Calculated properties

DFT (r2SCAN) gives the (01-11) EuGe2-type calcium disilicide surface in P-3m1 a surface energy of 0.69 J/m². DFT (r2SCAN) gives the (10-14) surface of Mg2BiN in R-3m a surface energy of 0.69 J/m². r2SCAN+rVV10 predicts that the (041) Sr3Pd3Sn surface in Cmcm has a surface energy of 0.84 J/m². DFT (r2SCAN) predicts that the (100) Ti2Ni-type Hf2Co surface (no spin) has a surface energy of 2.07 J/m². DFT (r2SCAN) predicts that the (100) YSb(PO4)2 surface in I-4m2 has a surface energy of 0.43 J/m². DFT (r2SCAN) gives the (111) surface of CaSc2Te4 in P2/m a surface energy of 0.32 J/m². DFT (r2SCAN) predicts that the (010) ZrSnSe4 surface in Imm2 has a surface energy of 0.20 J/m². r2SCAN+rVV10 gives the (001) In3AsSe3 surface in Cm (remark: perhaps lowered by a distortion) a surface energy of 0.57 J/m². DFT (r2SCAN) gives the (001) Ti2P surface in Pnma a surface energy of 2.09 J/m². DFT (r2SCAN) predicts that the (001) facet of potassium hydrosulfide (KSH) in P21/m has a surface energy of 0.13 J/m². DFT (r2SCAN) gives the (0001) surface of ScCu3Al2 in P63/mmc a surface energy of 1.69 J/m². r2SCAN+U predicts that the (10-11) surface of AgCoO2 in P63/mmc (no spin) (remark: may be polar) has a surface energy of 1.53 J/m².